Relaxed structures from a DFT study of Ag on Mo's site in free-standing monolayer 2H-MoSe2

They can include metastable forms and reference structures, such as a clean host or a free molecule. Learned potentials proposed many of the starting structures, and made any amorphous part.

A slab (AgMo35Se72, charge -1, net moment 2 μB), relaxed in HSE06:
108
Lattice="19.6876 0 0 -9.8438 17.05 0 0 0 19" pbc="T T F"
Se -0.01 2.081 7.803
Se -1.651 4.812 7.832
Se 1.649 4.808 7.835
Se -3.286 7.595 7.849
Se -0.001 7.61 7.848
Se 3.284 7.595 7.849
Se -4.909 10.407 7.849
Se -1.636 10.422 7.848
Se 1.635 10.423 7.848
Se 4.906 10.409 7.848
Se -6.502 13.215 7.834
Se -3.254 13.245 7.849
Se 3.255 13.246 7.849
Se 6.508 13.219 7.842
Se 0 13.254 7.848
Se -8.045 15.999 7.801
Se 8.063 16.022 7.823
Se -4.856 16.074 7.836
Se -1.624 16.096 7.849
Se 1.624 16.094 7.848
Se 4.858 16.076 7.842
Se 3.269 1.887 7.878
Se 6.567 1.894 7.854
Se 9.847 1.895 7.854
Se 13.126 1.892 7.855
Se 16.428 1.873 7.881
Se 4.925 4.74 7.853
Se 8.206 4.737 7.854
Se 11.486 4.736 7.855
Se 14.766 4.735 7.855
Se 6.565 7.579 7.854
Se 9.845 7.578 7.855
Se 13.123 7.577 7.854
Se 8.201 10.421 7.854
Se 11.484 10.42 7.855
Se 9.836 13.29 7.88
Ag 0.27 0.157 9.496
Mo 4.929 2.846 9.502
Mo 8.207 2.842 9.503
Mo 11.485 2.841 9.503
Mo 14.764 2.841 9.504
Mo -1.657 2.967 9.503
Mo 1.65 2.96 9.5
Mo -3.29 5.715 9.503
Mo -0.001 5.731 9.502
Mo 3.29 5.715 9.502
Mo 6.565 5.686 9.503
Mo 9.845 5.684 9.503
Mo 13.126 5.684 9.503
Mo -4.921 8.525 9.503
Mo -1.643 8.54 9.503
Mo 1.641 8.54 9.503
Mo 4.919 8.526 9.503
Mo 8.203 8.525 9.503
Mo 11.486 8.524 9.503
Mo -6.539 11.343 9.504
Mo 6.535 11.339 9.504
Mo -3.269 11.357 9.504
Mo -0.002 11.366 9.503
Mo 3.267 11.358 9.504
Mo 9.842 11.365 9.504
Mo -8.104 14.131 9.503
Mo -4.881 14.184 9.503
Mo -1.627 14.201 9.503
Mo 1.626 14.2 9.504
Mo 4.88 14.184 9.504
Mo 8.106 14.155 9.504
Mo -6.456 16.998 9.502
Mo -3.25 17.041 9.503
Mo -0.001 17.047 9.503
Mo 3.244 17.039 9.504
Mo 6.467 16.99 9.504
Se 3.268 1.887 11.124
Se 16.429 1.873 11.126
Se 9.837 13.29 11.127
Se 6.566 1.895 11.151
Se 9.846 1.895 11.152
Se 13.125 1.892 11.153
Se -0.01 2.078 11.199
Se 4.924 4.739 11.151
Se 8.205 4.737 11.151
Se 11.485 4.736 11.152
Se 14.766 4.735 11.152
Se -1.65 4.811 11.173
Se 1.649 4.805 11.168
Se -3.285 7.595 11.158
Se 0 7.609 11.157
Se 3.283 7.594 11.157
Se 6.564 7.579 11.152
Se 9.844 7.578 11.152
Se 13.123 7.577 11.153
Se -4.909 10.407 11.158
Se -1.636 10.422 11.159
Se 1.634 10.422 11.158
Se 4.906 10.408 11.159
Se 8.201 10.42 11.153
Se 11.484 10.42 11.152
Se -6.503 13.216 11.173
Se -3.254 13.245 11.158
Se 3.255 13.246 11.158
Se 6.508 13.219 11.166
Se 0 13.254 11.159
Se -8.05 16.004 11.198
Se 8.063 16.021 11.186
Se -4.857 16.075 11.169
Se -1.625 16.096 11.157
Se 1.623 16.094 11.159
Se 4.858 16.076 11.167

A slab (AgMo35Se72, charge -2, net moment 1 μB), relaxed in r2SCAN+rVV10:
108
Lattice="19.822 0 0 -9.911 17.1663 0 0 0 19" pbc="T T F"
Se 6.606 1.904 7.848
Se 9.913 1.905 7.849
Se 13.216 1.902 7.849
Se -0.021 2.103 7.787
Se -1.663 4.848 7.821
Se 1.656 4.839 7.83
Se 4.953 4.768 7.848
Se 8.259 4.767 7.849
Se 11.565 4.767 7.85
Se 14.869 4.767 7.849
Se -3.306 7.65 7.842
Se 3.305 7.648 7.842
Se 6.607 7.63 7.849
Se 9.912 7.63 7.849
Se 13.216 7.629 7.848
Se 0 7.665 7.841
Se -4.94 10.479 7.842
Se -1.645 10.495 7.841
Se 1.648 10.497 7.842
Se 4.941 10.484 7.841
Se 8.255 10.492 7.849
Se 11.564 10.491 7.849
Se -6.547 13.304 7.824
Se -3.274 13.334 7.842
Se 0.004 13.345 7.842
Se 3.286 13.341 7.845
Se 6.566 13.319 7.837
Se -8.103 16.097 7.788
Se -4.893 16.181 7.83
Se -1.636 16.204 7.843
Se 1.639 16.203 7.842
Se 4.906 16.192 7.837
Se 3.28 1.893 7.875
Se 16.536 1.887 7.872
Se 9.904 13.371 7.869
Se 8.175 16.163 7.851
Ag 0.39 0.228 9.498
Mo 4.954 2.86 9.502
Mo 8.259 2.858 9.503
Mo 11.563 2.858 9.504
Mo 14.864 2.859 9.504
Mo -1.689 2.998 9.502
Mo 1.647 2.979 9.5
Mo 6.605 5.722 9.503
Mo 9.912 5.722 9.504
Mo 13.217 5.724 9.504
Mo -3.308 5.759 9.503
Mo -0.002 5.775 9.502
Mo 3.308 5.755 9.502
Mo -4.951 8.586 9.504
Mo -1.652 8.602 9.503
Mo 1.652 8.602 9.503
Mo 4.951 8.586 9.504
Mo 8.257 8.582 9.504
Mo 11.566 8.582 9.504
Mo -6.578 11.422 9.504
Mo -3.289 11.434 9.504
Mo 0.001 11.445 9.504
Mo 3.291 11.438 9.504
Mo 6.578 11.422 9.504
Mo 9.909 11.441 9.504
Mo -8.167 14.204 9.503
Mo -4.912 14.278 9.503
Mo -1.636 14.296 9.504
Mo 1.641 14.297 9.505
Mo 4.922 14.286 9.505
Mo 8.184 14.261 9.505
Mo -6.509 17.101 9.501
Mo 6.533 17.114 9.505
Mo -3.275 17.153 9.503
Mo 0.001 17.16 9.504
Mo 3.271 17.151 9.505
Se 3.279 1.893 11.127
Se 16.537 1.889 11.137
Se 9.905 13.371 11.139
Se 6.605 1.905 11.157
Se 9.912 1.906 11.159
Se 13.216 1.903 11.16
Se -0.02 2.1 11.213
Se -1.662 4.847 11.184
Se 1.656 4.838 11.174
Se 4.952 4.767 11.157
Se 8.258 4.767 11.157
Se 11.565 4.767 11.158
Se 14.869 4.768 11.158
Se -3.305 7.649 11.165
Se 3.304 7.647 11.164
Se 6.606 7.63 11.158
Se 9.912 7.63 11.158
Se 13.216 7.629 11.159
Se 0 7.664 11.164
Se -4.94 10.479 11.166
Se -1.645 10.495 11.166
Se 1.648 10.496 11.166
Se 4.941 10.483 11.167
Se 8.256 10.492 11.159
Se 11.564 10.491 11.158
Se -6.548 13.305 11.183
Se -3.275 13.335 11.165
Se 0.003 13.345 11.166
Se 3.285 13.34 11.165
Se 6.567 13.318 11.172
Se -8.107 16.1 11.213
Se -4.895 16.182 11.175
Se -1.637 16.204 11.164
Se 1.638 16.203 11.167
Se 4.906 16.192 11.173
Se 8.179 16.164 11.156

A slab (AgMo35Se72, charge -2, net moment 3 μB), relaxed in r2SCAN+rVV10:
108
Lattice="19.822 0 0 -9.911 17.1663 0 0 0 19" pbc="T T F"
Se -0.023 2.142 7.776
Se -1.661 4.877 7.818
Se 1.658 4.852 7.834
Se -3.307 7.66 7.846
Se 0.001 7.68 7.843
Se 3.306 7.656 7.845
Se -4.943 10.485 7.844
Se -1.648 10.506 7.845
Se 1.648 10.506 7.845
Se 4.944 10.488 7.844
Se -6.57 13.31 7.832
Se -3.288 13.343 7.848
Se 3.289 13.342 7.848
Se 6.585 13.324 7.849
Se 0 13.353 7.845
Se -8.157 16.103 7.811
Se -4.916 16.188 7.835
Se -1.645 16.208 7.847
Se 1.64 16.206 7.848
Se 4.909 16.184 7.836
Se 8.182 16.154 7.845
Se 3.276 1.895 7.874
Se 6.602 1.905 7.851
Se 9.915 1.905 7.852
Se 13.23 1.901 7.852
Se 16.57 1.871 7.892
Se 4.951 4.769 7.85
Se 8.259 4.764 7.852
Se 11.57 4.762 7.854
Se 14.878 4.762 7.852
Se 6.605 7.626 7.852
Se 9.913 7.622 7.852
Se 13.22 7.623 7.852
Se 8.253 10.479 7.853
Se 11.569 10.478 7.854
Se 9.905 13.33 7.856
Ag 0.327 0.257 9.495
Mo 4.95 2.86 9.504
Mo 8.26 2.856 9.506
Mo 11.57 2.854 9.507
Mo 14.88 2.855 9.507
Mo -1.656 3.037 9.504
Mo 1.655 2.989 9.502
Mo 6.604 5.718 9.506
Mo 9.914 5.715 9.507
Mo 13.224 5.717 9.507
Mo -3.308 5.768 9.507
Mo -0.004 5.793 9.505
Mo 3.31 5.762 9.505
Mo -4.953 8.591 9.507
Mo -1.652 8.612 9.507
Mo 1.653 8.611 9.507
Mo 4.952 8.59 9.507
Mo 8.258 8.572 9.507
Mo 11.569 8.571 9.507
Mo -6.579 11.424 9.507
Mo -3.295 11.441 9.507
Mo 3.294 11.441 9.508
Mo 6.58 11.42 9.508
Mo 9.911 11.422 9.508
Mo -0.001 11.453 9.507
Mo 8.236 14.225 9.51
Mo 11.609 14.188 9.506
Mo -4.932 14.286 9.506
Mo -1.644 14.301 9.507
Mo 1.641 14.299 9.508
Mo 4.926 14.288 9.509
Mo -6.54 17.106 9.503
Mo 6.543 17.071 9.51
Mo -3.288 17.156 9.506
Mo -0.003 17.162 9.507
Mo 3.28 17.153 9.508
Se 3.274 1.894 11.132
Se 16.572 1.874 11.122
Se 6.601 1.905 11.16
Se 9.914 1.905 11.162
Se 13.23 1.902 11.162
Se -0.023 2.133 11.224
Se 1.657 4.849 11.175
Se 4.95 4.767 11.16
Se 8.259 4.763 11.161
Se 11.57 4.762 11.161
Se 14.878 4.762 11.162
Se -1.66 4.875 11.193
Se 6.605 7.625 11.161
Se 9.913 7.622 11.162
Se 13.22 7.623 11.163
Se -3.306 7.66 11.168
Se 0.002 7.679 11.169
Se 3.305 7.654 11.167
Se -4.943 10.485 11.171
Se -1.648 10.505 11.17
Se 1.648 10.505 11.169
Se 4.943 10.487 11.171
Se 8.253 10.479 11.163
Se 11.57 10.477 11.161
Se -6.57 13.311 11.181
Se -3.289 13.344 11.166
Se 3.288 13.342 11.168
Se 6.584 13.322 11.169
Se 9.907 13.33 11.161
Se -0.001 13.353 11.169
Se -8.164 16.108 11.191
Se -4.919 16.189 11.175
Se -1.646 16.208 11.166
Se 1.64 16.206 11.167
Se 4.907 16.184 11.181
Se 8.176 16.151 11.178

A slab (AgMo35Se72, charge -2, net moment 1 μB), relaxed in r2SCAN+rVV10:
108
Lattice="19.822 0 0 -9.911 17.1663 0 0 0 19" pbc="T T F"
Se 0.034 2.177 7.705
Se -8.149 16.14 7.719
Se 3.275 1.91 7.792
Se 6.612 1.908 7.786
Se 9.927 1.907 7.803
Se 13.247 1.902 7.825
Se 14.885 4.746 7.819
Se -1.653 4.818 7.821
Se 4.959 4.778 7.785
Se 8.268 4.767 7.794
Se 11.579 4.76 7.806
Se 1.669 4.874 7.781
Se -3.302 7.645 7.799
Se 6.61 7.631 7.793
Se 9.918 7.625 7.797
Se 13.223 7.62 7.803
Se -0.004 7.672 7.792
Se 3.305 7.662 7.785
Se -4.945 10.484 7.79
Se -1.651 10.502 7.792
Se 1.643 10.504 7.791
Se 4.935 10.483 7.788
Se 8.256 10.486 7.799
Se 11.565 10.487 7.796
Se -6.576 13.317 7.769
Se -3.288 13.345 7.785
Se 3.284 13.346 7.804
Se 6.555 13.306 7.803
Se -0.001 13.354 7.793
Se 9.882 13.361 7.822
Se -4.912 16.197 7.768
Se -1.638 16.21 7.789
Se 1.649 16.209 7.804
Se 4.926 16.194 7.832
Se 16.592 1.866 7.889
Se 8.192 16.125 7.885
Mo 4.956 2.866 9.433
Mo 8.264 2.86 9.448
Mo 1.673 3.002 9.435
Mo 6.611 5.722 9.445
Mo 3.325 5.776 9.448
Mo 4.951 8.588 9.449
Mo -6.584 11.426 9.449
Mo -3.297 11.445 9.45
Mo -8.205 14.25 9.424
Mo -4.934 14.292 9.435
Mo -1.647 14.304 9.449
Mo -6.563 17.127 9.405
Mo -3.28 17.161 9.442
Mo 14.894 2.849 9.491
Mo 11.576 2.856 9.466
Mo -1.597 2.96 9.512
Mo 9.919 5.718 9.453
Mo 13.227 5.715 9.464
Mo -3.313 5.762 9.471
Mo 0.009 5.794 9.461
Mo -4.95 8.589 9.456
Mo -1.652 8.609 9.457
Mo 1.651 8.609 9.452
Mo 8.26 8.576 9.45
Mo 11.57 8.577 9.453
Mo 3.287 11.438 9.457
Mo 6.569 11.407 9.457
Mo 9.912 11.431 9.455
Mo -0.005 11.452 9.453
Mo 8.163 14.2 9.504
Mo 1.636 14.299 9.462
Mo 4.916 14.272 9.482
Mo 6.564 17.074 9.522
Mo 0 17.163 9.457
Mo 3.277 17.156 9.477
Ag 19.603 0.265 9.621
Se 3.279 1.891 11.056
Se 6.6 1.908 11.095
Se 9.91 1.907 11.111
Se 13.224 1.903 11.133
Se 16.573 1.885 11.134
Se 4.96 4.766 11.098
Se 8.26 4.766 11.103
Se 11.567 4.767 11.116
Se 14.876 4.769 11.131
Se -1.658 4.872 11.135
Se 1.684 4.863 11.12
Se 6.608 7.626 11.103
Se 9.914 7.627 11.107
Se 13.219 7.63 11.112
Se -3.305 7.663 11.123
Se 0.003 7.68 11.122
Se 3.309 7.659 11.113
Se -4.946 10.493 11.114
Se -1.654 10.508 11.115
Se 1.64 10.501 11.116
Se 4.933 10.472 11.119
Se 8.258 10.48 11.108
Se 11.569 10.487 11.108
Se -6.582 13.335 11.104
Se 3.268 13.331 11.127
Se -3.299 13.353 11.105
Se -0.013 13.351 11.116
Se 9.926 13.353 11.098
Se -8.231 16.19 11.065
Se -4.941 16.206 11.09
Se -1.653 16.21 11.11
Se 1.629 16.204 11.126
Se 0.036 2.206 11.243
Se 6.537 13.268 11.154
Se 4.889 16.175 11.155
Se 8.042 16.012 11.295

A slab (AgMo35Se72, charge -2, net moment 1 μB), relaxed in r2SCAN+rVV10:
108
Lattice="19.822 0 0 -9.911 17.1663 0 0 0 19" pbc="T T F"
Se 13.224 1.906 7.85
Se 0.004 2.151 7.752
Se -1.66 4.842 7.843
Se 1.668 4.843 7.844
Se 4.956 4.765 7.85
Se 14.873 4.765 7.849
Se -3.302 7.652 7.843
Se 0.003 7.667 7.841
Se 3.309 7.652 7.843
Se -4.938 10.484 7.843
Se -1.644 10.498 7.844
Se 1.65 10.497 7.844
Se 4.944 10.484 7.843
Se -6.558 13.314 7.845
Se -3.275 13.338 7.843
Se 0.003 13.347 7.844
Se 3.282 13.338 7.843
Se 6.565 13.314 7.845
Se -8.094 16.119 7.791
Se 8.099 16.117 7.789
Se -4.889 16.188 7.84
Se -1.633 16.204 7.843
Se 1.638 16.204 7.843
Se 4.896 16.188 7.839
Se 3.267 1.887 7.878
Se 6.604 1.906 7.851
Se 9.914 1.907 7.852
Se 16.562 1.886 7.877
Se 8.261 4.768 7.851
Se 11.567 4.768 7.851
Se 6.61 7.63 7.852
Se 9.914 7.63 7.851
Se 13.218 7.63 7.852
Se 8.263 10.493 7.85
Se 11.565 10.493 7.851
Se 9.915 13.383 7.873
Ag -0.004 0.079 9.492
Mo 4.95 2.858 9.506
Mo 8.26 2.86 9.506
Mo 11.568 2.86 9.505
Mo 14.878 2.858 9.504
Mo -1.633 2.965 9.504
Mo 1.64 2.964 9.503
Mo 6.609 5.721 9.506
Mo 9.914 5.722 9.506
Mo 13.22 5.721 9.505
Mo -3.315 5.764 9.505
Mo 0.003 5.784 9.505
Mo 3.322 5.765 9.506
Mo -4.948 8.589 9.506
Mo -1.648 8.603 9.505
Mo 1.654 8.603 9.506
Mo 4.955 8.589 9.506
Mo 8.262 8.584 9.506
Mo 11.566 8.583 9.506
Mo -6.579 11.416 9.507
Mo -3.288 11.439 9.506
Mo 0.003 11.447 9.506
Mo 3.294 11.439 9.506
Mo 6.585 11.416 9.506
Mo 9.914 11.447 9.507
Mo -8.178 14.26 9.508
Mo -4.908 14.281 9.507
Mo -1.636 14.298 9.506
Mo 1.642 14.298 9.505
Mo 4.914 14.282 9.506
Mo 8.186 14.26 9.508
Mo -6.522 17.103 9.506
Mo 6.529 17.102 9.505
Mo -3.262 17.157 9.506
Mo 0.003 17.161 9.506
Mo 3.269 17.157 9.505
Se 3.265 1.887 11.132
Se 16.562 1.887 11.131
Se 9.915 13.382 11.142
Se 6.604 1.906 11.161
Se 9.914 1.907 11.16
Se 13.225 1.906 11.16
Se 0.002 2.141 11.248
Se -1.661 4.841 11.166
Se 1.666 4.84 11.165
Se 4.955 4.765 11.162
Se 8.261 4.768 11.161
Se 11.568 4.767 11.16
Se 14.873 4.765 11.161
Se 6.61 7.629 11.16
Se 9.914 7.629 11.161
Se 13.219 7.629 11.16
Se -3.302 7.652 11.168
Se 0.003 7.666 11.17
Se 3.308 7.652 11.169
Se -4.938 10.483 11.169
Se -1.643 10.497 11.168
Se 1.65 10.497 11.168
Se 4.944 10.484 11.169
Se 8.263 10.492 11.163
Se 11.566 10.492 11.163
Se -6.557 13.313 11.169
Se -3.275 13.338 11.169
Se 0.003 13.347 11.168
Se 3.281 13.338 11.169
Se 6.563 13.314 11.168
Se -8.096 16.119 11.222
Se 8.097 16.116 11.226
Se -4.891 16.189 11.173
Se -1.632 16.205 11.169
Se 1.639 16.205 11.168
Se 4.896 16.189 11.171

A slab (AgMo35Se72, charge -2, net moment 5 μB), relaxed in r2SCAN+rVV10:
108
Lattice="19.822 0 0 -9.911 17.1663 0 0 0 19" pbc="T T F"
Se -0.019 2.094 7.801
Se -1.658 4.871 7.811
Se 1.658 4.85 7.826
Se 3.307 7.647 7.845
Se 13.217 7.629 7.85
Se -3.305 7.652 7.845
Se 0.003 7.671 7.843
Se -4.935 10.476 7.845
Se -1.642 10.494 7.841
Se 1.647 10.495 7.842
Se 4.94 10.478 7.845
Se -6.521 13.293 7.812
Se -3.265 13.331 7.843
Se 0.003 13.343 7.842
Se 3.273 13.332 7.845
Se 6.54 13.304 7.827
Se -8.105 16.101 7.801
Se 8.138 16.141 7.839
Se -4.88 16.175 7.826
Se -1.633 16.204 7.844
Se 1.635 16.203 7.845
Se 4.882 16.175 7.826
Se 3.275 1.889 7.883
Se 6.607 1.905 7.851
Se 9.916 1.907 7.85
Se 13.225 1.902 7.852
Se 16.564 1.876 7.894
Se 4.955 4.767 7.851
Se 8.262 4.768 7.851
Se 11.569 4.767 7.852
Se 14.875 4.764 7.852
Se 6.611 7.631 7.851
Se 9.914 7.633 7.852
Se 8.261 10.499 7.852
Se 11.565 10.498 7.852
Se 9.908 13.404 7.895
Ag 0.286 0.164 9.493
Mo 4.958 2.861 9.504
Mo 8.262 2.859 9.505
Mo 11.568 2.858 9.506
Mo 14.871 2.859 9.506
Mo -1.651 3.042 9.504
Mo 1.643 3 9.502
Mo 6.609 5.723 9.505
Mo 9.915 5.723 9.506
Mo 13.221 5.723 9.506
Mo -3.304 5.761 9.505
Mo -0.001 5.785 9.505
Mo 3.309 5.755 9.505
Mo -4.95 8.585 9.506
Mo -1.65 8.605 9.505
Mo 1.655 8.603 9.505
Mo 4.953 8.583 9.506
Mo 8.261 8.587 9.506
Mo 11.568 8.586 9.506
Mo -6.573 11.422 9.506
Mo -3.283 11.432 9.505
Mo 0.001 11.443 9.506
Mo 3.287 11.432 9.506
Mo 6.577 11.419 9.507
Mo 9.913 11.447 9.506
Mo -8.101 14.214 9.504
Mo -4.901 14.271 9.505
Mo -1.631 14.296 9.505
Mo 1.635 14.294 9.506
Mo 4.904 14.274 9.507
Mo 8.121 14.252 9.509
Mo -6.49 17.087 9.502
Mo 6.493 17.071 9.509
Mo -3.271 17.152 9.505
Mo 0 17.161 9.506
Mo 3.268 17.15 9.506
Se 3.273 1.889 11.122
Se 16.565 1.878 11.118
Se 9.911 13.404 11.119
Se 6.606 1.904 11.158
Se 9.915 1.907 11.16
Se 13.224 1.903 11.16
Se -0.019 2.086 11.199
Se 1.657 4.847 11.182
Se 4.954 4.766 11.158
Se 8.261 4.768 11.159
Se 11.569 4.767 11.159
Se 14.875 4.765 11.159
Se -1.657 4.869 11.198
Se 3.307 7.646 11.166
Se 6.611 7.63 11.161
Se 9.914 7.632 11.16
Se 13.217 7.629 11.162
Se -3.304 7.652 11.167
Se 0.003 7.67 11.167
Se -4.935 10.476 11.167
Se -1.642 10.494 11.17
Se 1.647 10.494 11.169
Se 4.939 10.477 11.168
Se 8.262 10.499 11.161
Se 11.566 10.498 11.16
Se -6.521 13.294 11.198
Se -3.265 13.332 11.167
Se 0.002 13.343 11.169
Se 3.272 13.332 11.169
Se 6.538 13.303 11.188
Se -8.112 16.105 11.199
Se 8.133 16.139 11.182
Se -4.883 16.176 11.182
Se -1.634 16.204 11.166
Se 1.634 16.203 11.167
Se 4.88 16.175 11.188

A slab (AgMo35Se72, charge -2, net moment 3 μB), relaxed in HSE06:
108
Lattice="19.6876 0 0 -9.8438 17.05 0 0 0 19" pbc="T T F"
Se -0.027 2.122 7.789
Se -1.651 4.848 7.819
Se 1.645 4.815 7.843
Se -6.501 13.206 7.831
Se 6.519 13.22 7.847
Se -8.074 15.989 7.817
Se 8.095 16.032 7.847
Se -4.871 16.076 7.844
Se 4.86 16.067 7.84
Se 3.261 1.883 7.881
Se 6.561 1.892 7.86
Se 9.848 1.892 7.859
Se 13.137 1.888 7.861
Se 16.456 1.853 7.905
Se 4.919 4.738 7.859
Se 8.204 4.734 7.86
Se 11.49 4.73 7.862
Se 14.776 4.729 7.861
Se -3.284 7.605 7.853
Se 0.001 7.625 7.851
Se 3.281 7.6 7.853
Se 6.561 7.576 7.86
Se 9.846 7.574 7.861
Se 13.129 7.571 7.859
Se -4.903 10.407 7.852
Se -1.635 10.43 7.852
Se 1.635 10.429 7.853
Se 4.906 10.409 7.852
Se 8.198 10.413 7.862
Se 11.492 10.411 7.863
Se -3.257 13.248 7.854
Se 3.258 13.246 7.855
Se 0 13.258 7.852
Se 9.84 13.258 7.879
Se -1.63 16.096 7.854
Se 1.625 16.093 7.855
Ag 0.311 0.225 9.494
Mo 4.92 2.843 9.505
Mo 8.205 2.838 9.507
Mo 11.489 2.835 9.508
Mo 14.774 2.836 9.508
Mo -1.643 3.032 9.505
Mo 1.647 2.965 9.503
Mo -3.286 5.728 9.507
Mo 3.287 5.721 9.507
Mo 6.561 5.681 9.507
Mo 9.847 5.678 9.508
Mo 13.133 5.678 9.508
Mo -0.006 5.753 9.506
Mo -4.918 8.529 9.508
Mo 1.641 8.549 9.508
Mo 4.916 8.526 9.508
Mo 8.201 8.517 9.508
Mo 11.491 8.515 9.508
Mo -1.641 8.551 9.508
Mo -6.525 11.34 9.508
Mo 6.529 11.337 9.509
Mo 9.845 11.348 9.509
Mo -3.268 11.36 9.508
Mo -0.002 11.371 9.508
Mo 3.267 11.358 9.509
Mo -8.107 14.093 9.507
Mo 8.131 14.124 9.512
Mo -4.885 14.183 9.507
Mo -1.628 14.202 9.508
Mo 1.626 14.199 9.508
Mo 4.88 14.183 9.51
Mo 6.473 16.947 9.511
Mo -6.483 16.994 9.503
Mo -3.258 17.038 9.507
Mo -0.004 17.045 9.508
Mo 3.25 17.034 9.508
Se 3.259 1.882 11.126
Se 16.457 1.856 11.11
Se 9.843 13.258 11.14
Se 6.56 1.892 11.153
Se 9.847 1.892 11.156
Se 13.137 1.888 11.155
Se -0.027 2.111 11.211
Se 4.918 4.737 11.154
Se 8.204 4.733 11.155
Se 11.49 4.73 11.154
Se 14.776 4.729 11.154
Se -1.649 4.846 11.193
Se 1.644 4.811 11.168
Se -3.284 7.605 11.162
Se 0.001 7.624 11.163
Se 3.281 7.598 11.162
Se 6.561 7.575 11.156
Se 9.846 7.573 11.156
Se 13.129 7.571 11.157
Se -4.903 10.407 11.165
Se -1.636 10.429 11.164
Se 1.634 10.429 11.163
Se 4.905 10.408 11.165
Se 8.198 10.412 11.155
Se 11.493 10.411 11.154
Se -6.501 13.208 11.184
Se -3.258 13.249 11.161
Se 3.257 13.245 11.163
Se 6.517 13.218 11.174
Se -0.001 13.258 11.164
Se -8.083 15.994 11.186
Se 8.087 16.028 11.182
Se -4.875 16.077 11.167
Se -1.631 16.096 11.161
Se 1.624 16.094 11.161
Se 4.858 16.067 11.179

A slab (AgMo35Se72, charge -2, net moment 1 μB), relaxed in HSE06:
108
Lattice="19.6876 0 0 -9.8438 17.05 0 0 0 19" pbc="T T F"
Se 0.029 2.185 7.708
Se -8.095 16.025 7.746
Se 3.259 1.895 7.816
Se 6.568 1.893 7.808
Se 9.859 1.892 7.821
Se 13.156 1.886 7.84
Se 4.927 4.744 7.807
Se 8.213 4.733 7.813
Se 11.5 4.726 7.824
Se 14.784 4.712 7.835
Se -1.643 4.795 7.836
Se 1.661 4.839 7.802
Se -3.28 7.593 7.816
Se -0.003 7.619 7.81
Se 3.283 7.607 7.804
Se 6.566 7.576 7.813
Se 9.851 7.571 7.818
Se 13.134 7.566 7.822
Se -4.91 10.409 7.809
Se -1.64 10.428 7.81
Se 1.63 10.43 7.81
Se 4.899 10.405 7.808
Se 8.2 10.412 7.821
Se 11.487 10.413 7.818
Se -6.524 13.218 7.787
Se 3.256 13.25 7.821
Se 6.499 13.201 7.814
Se -3.266 13.253 7.806
Se -0.003 13.26 7.811
Se -4.885 16.087 7.797
Se -1.63 16.098 7.808
Se 1.633 16.096 7.821
Se 4.883 16.077 7.844
Se 16.483 1.85 7.903
Se 9.818 13.27 7.851
Se 8.114 15.999 7.89
Mo -8.125 14.142 9.447
Mo -6.521 17.016 9.428
Mo 4.925 2.846 9.45
Mo 8.21 2.839 9.461
Mo 11.498 2.835 9.475
Mo 14.794 2.827 9.497
Mo -1.579 2.95 9.516
Mo 1.668 2.98 9.451
Mo -3.291 5.723 9.48
Mo 3.305 5.737 9.461
Mo 6.569 5.681 9.459
Mo 9.853 5.676 9.466
Mo 13.138 5.673 9.474
Mo 0.009 5.757 9.472
Mo -4.915 8.527 9.468
Mo -1.64 8.548 9.468
Mo 1.639 8.549 9.464
Mo 4.916 8.526 9.462
Mo 8.204 8.514 9.464
Mo 11.493 8.515 9.466
Mo -6.536 11.342 9.463
Mo 6.521 11.322 9.469
Mo 9.846 11.346 9.469
Mo -3.274 11.365 9.462
Mo -0.006 11.372 9.465
Mo 3.262 11.356 9.468
Mo 8.086 14.09 9.511
Mo -4.898 14.19 9.452
Mo -1.636 14.204 9.462
Mo 1.622 14.199 9.472
Mo 4.876 14.169 9.489
Mo 6.513 16.947 9.524
Mo -3.258 17.043 9.456
Mo -0.002 17.044 9.468
Mo 3.252 17.036 9.485
Ag 19.49 0.256 9.613
Se 3.262 1.88 11.07
Se 6.559 1.893 11.103
Se 9.845 1.892 11.115
Se 13.136 1.886 11.133
Se 16.465 1.867 11.127
Se 4.929 4.734 11.106
Se 8.207 4.732 11.11
Se 11.491 4.731 11.119
Se 14.777 4.731 11.131
Se -1.648 4.843 11.137
Se 1.673 4.831 11.125
Se -3.282 7.608 11.127
Se 0.003 7.627 11.127
Se 3.286 7.605 11.12
Se 6.564 7.571 11.109
Se 9.848 7.572 11.112
Se 13.131 7.574 11.116
Se -4.91 10.415 11.119
Se -1.642 10.433 11.12
Se 1.628 10.427 11.121
Se 4.896 10.396 11.124
Se 8.2 10.405 11.114
Se 11.492 10.412 11.114
Se -6.524 13.23 11.122
Se 3.242 13.237 11.13
Se -3.274 13.258 11.111
Se -0.013 13.258 11.121
Se 9.855 13.261 11.101
Se -8.157 16.061 11.089
Se -4.906 16.094 11.097
Se -1.642 16.097 11.116
Se 1.617 16.091 11.128
Se 0.03 2.203 11.244
Se 6.481 13.169 11.162
Se 4.851 16.062 11.154
Se 7.976 15.899 11.292
